{"formula": "B1 tin monocarbide", "case": "substitutional Ga impurity at the Sn site, 1 out of 16", "xc": "r²SCAN+D3(BJ)", "remark": "doubtful", "DOS within ~0.4 eV of EF [states/eV per atom]": 0.339}